First-principles data

Q: What does r2SCAN meta-GGA give for ZnInF6 (R-3)?
A: The elastic constant (C15) is -8.1 GPa.

Q: What does r2SCAN meta-GGA give for BiCu2O4 (I41/a)?
A: The elastic constant (C16) is 21.1 GPa.

Task: estimate the r2SCAN meta-GGA result for tetragonal HgBeS2 (#122).
Answer: elastic constant (C11) 114 GPa, elastic constant (C12) 63.7 GPa, elastic constant (C13) 60.3 GPa, elastic constant (C33) 95.1 GPa, elastic constant (C44) 44.5 GPa and elastic constant (C66) 50.1 GPa

Q: What does r2SCAN meta-GGA give for trigonal MgInGaF6 (#149)?
A: The elastic constant (C11) is 85.1 GPa, the elastic constant (C12) is 42.9 GPa, the elastic constant (C13) is 25.7 GPa, the elastic constant (C33) is 45.7 GPa, the elastic constant (C44) is 10.3 GPa and the elastic constant (C15) is 3.7 GPa.

Task: estimate the r2SCAN meta-GGA result for orthorhombic La2Ir5B4 (#69).
Answer: elastic constant (C11) 446 GPa, elastic constant (C12) 121 GPa, elastic constant (C13) 120 GPa, elastic constant (C22) 336 GPa, elastic constant (C23) 145 GPa and elastic constant (C33) 420 GPa

Q: What does r2SCAN meta-GGA give for orthorhombic Ag2GaAl6 (#71)?
A: The elastic constant (C44) is 30.0 GPa, the elastic constant (C55) is 24.8 GPa and the elastic constant (C66) is 7.9 GPa.

Task: estimate the r2SCAN meta-GGA result for Hf3SnB (Cmcm).
Answer: elastic constant (C11) 226 GPa, elastic constant (C12) 93.3 GPa, elastic constant (C13) 80.9 GPa, elastic constant (C22) 180 GPa, elastic constant (C23) 78.3 GPa and elastic constant (C33) 289 GPa

Q: What does r2SCAN+U give for monoclinic Sr5Fe4MoO15 (#12)?
A: The elastic constant (C46) is -13.4 GPa.

Task: estimate the r2SCAN+rVV10 result for trigonal SiPF (#156).
Answer: elastic constant (C11) 146 GPa, elastic constant (C12) 27.6 GPa, elastic constant (C13) 5.4 GPa, elastic constant (C33) 24.1 GPa, elastic constant (C44) 6.4 GPa and elastic constant (C14) 1.0 GPa

Q: What does r2SCAN meta-GGA give for triclinic Ag4SF (#2)?
A: The elastic constant (C11) is 73.3 GPa, the elastic constant (C12) is 56.8 GPa, the elastic constant (C13) is 56.7 GPa, the elastic constant (C22) is 114 GPa, the elastic constant (C23) is 74.4 GPa and the elastic constant (C33) is 93.1 GPa.

Q: What does r2SCAN meta-GGA give for monoclinic SrPt2GeSb (#11) (remark: elastically unstable)?
A: The elastic constant (C46) is -14.7 GPa.

Q: What does r2SCAN+rVV10 give for monoclinic SnI2 (#12)?
A: The elastic constant (C46) is -1.6 GPa.

Q: What does r2SCAN+U give for orthorhombic VO(SO4)?
A: The elastic constant (C11) is 129 GPa, the elastic constant (C12) is 37.1 GPa, the elastic constant (C13) is 34.1 GPa, the elastic constant (C22) is 287 GPa, the elastic constant (C23) is 20.3 GPa and the elastic constant (C33) is 63.0 GPa.

Task: estimate the r2SCAN meta-GGA result for monoclinic Pb3Zr2TiO9 (#8).
Answer: elastic constant (C46) 12.9 GPa

Task: estimate the r2SCAN+U result for tetragonal CoCrWO6 (#102).
Answer: elastic constant (C11) 293 GPa, elastic constant (C12) 204 GPa, elastic constant (C13) 140 GPa, elastic constant (C33) 462 GPa, elastic constant (C44) 127 GPa and elastic constant (C66) 234 GPa

Task: estimate the r2SCAN+rVV10 result for rhombohedral La4Y3ScTe8 (#166).
Answer: elastic constant (C11) 96.9 GPa, elastic constant (C12) 35.5 GPa, elastic constant (C13) 58.7 GPa, elastic constant (C33) 77.7 GPa, elastic constant (C44) 52.7 GPa and elastic constant (C14) -29.3 GPa

Q: What does r2SCAN+U give for triclinic Ca3CoRhO6 (#2)?
A: The elastic constant (C11) is 237 GPa, the elastic constant (C12) is 85.0 GPa, the elastic constant (C13) is 82.1 GPa, the elastic constant (C22) is 184 GPa, the elastic constant (C23) is 103 GPa and the elastic constant (C33) is 183 GPa.

Task: estimate the r2SCAN+rVV10 result for monoclinic PdGeTe3 (#12).
Answer: elastic constant (C44) 22.9 GPa, elastic constant (C55) 7.8 GPa, elastic constant (C66) 9.8 GPa, elastic constant (C15) 2.0 GPa, elastic constant (C25) -0.4 GPa and elastic constant (C35) 0.1 GPa

Task: estimate the r2SCAN+rVV10 result for orthorhombic SrAg2SiSe4 (#23).
Answer: elastic constant (C11) 102 GPa, elastic constant (C12) 47.1 GPa, elastic constant (C13) 37.2 GPa, elastic constant (C22) 55.6 GPa, elastic constant (C23) 32.2 GPa and elastic constant (C33) 55.0 GPa

Q: What does r2SCAN+U+rVV10 give for kambaldaite (NaNi4(CO3)3(OH)3·3H2O)?
A: The elastic constant (C11) is 114 GPa, the elastic constant (C12) is 50.1 GPa, the elastic constant (C13) is 45.3 GPa, the elastic constant (C33) is 125 GPa and the elastic constant (C44) is 45.9 GPa.

Q: What does r2SCAN meta-GGA give for tetragonal ordered Ta0.8Nb0.2Ir (#123)?
A: The elastic constant (C11) is 465 GPa, the elastic constant (C12) is 176 GPa, the elastic constant (C13) is 212 GPa, the elastic constant (C33) is 498 GPa, the elastic constant (C44) is 141 GPa and the elastic constant (C66) is 54.0 GPa.

Q: What does r2SCAN meta-GGA give for monoclinic CaMgTi2O6 (#15)?
A: The elastic constant (C11) is 161 GPa, the elastic constant (C12) is 64.1 GPa, the elastic constant (C13) is 68.1 GPa, the elastic constant (C22) is 123 GPa, the elastic constant (C23) is 49.2 GPa and the elastic constant (C33) is 160 GPa.

Q: What does r2SCAN meta-GGA give for BaSrCa2Ni (P4/mmm)?
A: The elastic constant (C11) is 34.0 GPa, the elastic constant (C12) is 13.9 GPa, the elastic constant (C13) is 13.9 GPa, the elastic constant (C33) is 33.4 GPa, the elastic constant (C44) is 11.8 GPa and the elastic constant (C66) is 13.5 GPa.

Task: estimate the r2SCAN meta-GGA result for RhSbS3 (Pnma).
Answer: elastic constant (C44) 29.2 GPa, elastic constant (C55) 35.8 GPa and elastic constant (C66) 52.8 GPa

Q: What does r2SCAN+rVV10 give for C5H5AgO4 (P21)?
A: The elastic constant (C46) is 1.8 GPa.

Q: What does r2SCAN meta-GGA give for tetragonal CaY2CBi (#123)?
A: The elastic constant (C11) is 166 GPa, the elastic constant (C12) is 32.5 GPa, the elastic constant (C13) is 30.0 GPa, the elastic constant (C33) is 115 GPa, the elastic constant (C44) is 45.9 GPa and the elastic constant (C66) is 56.5 GPa.

Task: estimate the r2SCAN meta-GGA result for monoclinic ordered Ba2.5Sr0.5Pd2 (#12).
Answer: elastic constant (C46) -1.1 GPa

Q: What does r2SCAN meta-GGA give for monoclinic VFe2Pt8 (#12)?
A: The elastic constant (C46) is 9.2 GPa.

Task: estimate the r2SCAN meta-GGA result for orthorhombic V2MnGa (#71).
Answer: elastic constant (C44) 77.5 GPa, elastic constant (C55) 116 GPa and elastic constant (C66) 86.2 GPa

Task: estimate the r2SCAN meta-GGA result for orthorhombic YSc3Ni2 (#26).
Answer: elastic constant (C11) 111 GPa, elastic constant (C12) 60.6 GPa, elastic constant (C13) 63.3 GPa, elastic constant (C22) 108 GPa, elastic constant (C23) 55.5 GPa and elastic constant (C33) 91.0 GPa

Task: estimate the r2SCAN meta-GGA result for MgFe2B4 (Immm).
Answer: elastic constant (C11) 525 GPa, elastic constant (C12) 81.3 GPa, elastic constant (C13) 68.8 GPa, elastic constant (C22) 330 GPa, elastic constant (C23) 102 GPa and elastic constant (C33) 441 GPa

Task: estimate the r2SCAN meta-GGA result for Heusler Ni2ZnGe.
Answer: elastic constant (C11) 196 GPa, elastic constant (C12) 168 GPa and elastic constant (C44) 85.0 GPa